Pd2In3 (space group P-3m1, No. 164), -2.4% biaxial strain in the (0001) plane by PET-OMat-S (machine-learned potential) -> lowest ω_opt(Γ) (< 0 if imaginary) 83.08 cm^-1
CaMgGa2Al (space group I-4m2) by MACE-MPA-0 (machine-learned potential) -> compression modulus 49 GPa
BaSr2MgO (space group P4/mmm) by SevenNet-0 (machine-learned potential) -> VRH shear modulus G 13.90 GPa, E_Hill 36.43 GPa, ω_max(Γ) of the simulation cell 167.8 cm^-1, ν_VRH 0.310, aggregate compressional wave velocity VP 3.692 km s⁻¹, transverse elastic wave velocity in the polycrystal 1.936 km s⁻¹
CoPdSi2 (space group Pmc21) by HSE06 -> density of states within about 0.2 eV of the Fermi energy 0.141 states/eV per atom
Pb3Sn3SeS5 (space group Cm, No. 8), +1.5% biaxial strain in the (100) plane by HSE06 (remark: without LO-TO splitting) -> ω_max(Γ) 241 cm^-1
TiAg3Se4 (space group P-43m, No. 215) by r2SCAN -> formation enthalpy -0.52 eV per atom
Fr2TlGaCl6 (space group Fm-3m, No. 225) by HSE06 -> stiffness matrix element C44 5.53 GPa, ν_VRH 0.316, aggregate compressional wave velocity VP 2.519 km s⁻¹, transverse elastic wave velocity in the polycrystal 1.307 km s⁻¹, θD from elastic constants 135.9 K
Ag2CdVTe4 (space group I-42m) by PET-OMat-S (machine-learned potential) -> stiffness matrix element C44 11.87 GPa, ν_VRH 0.395, aggregate compressional wave velocity VP 3.011 km s⁻¹, transverse elastic wave velocity in the polycrystal 1.254 km s⁻¹, θD from elastic constants 132.4 K
Ba2Sr2ZnCd (space group Amm2) by vdW-DF-C09 -> density of states within about 0.4 eV of the Fermi energy 0.778 states/eV per atom, E_mix (ref. Ba4ZnCd and Sr4ZnCd, both Cmmm) -3.218 meV per atom
NaLi2F3 (space group I4/mmm, No. 139) by HSE06 -> V/N 10.6 Å^3/atom
Rb2CdGeSe4 (space group I-42m, No. 121) by r2SCAN -> ρ 4.660 g/cm^3, average nearest-neighbor distance 2.694 Å, a-axis lattice constant 8.322 Å, lattice constant c 6.913 Å, average Rb-site bond length (14 nearest neighbors) 3.732 Å
PbSr3S4 (space group P4/mmm, No. 123) by LDA -> electron band mass 0.20 mₑ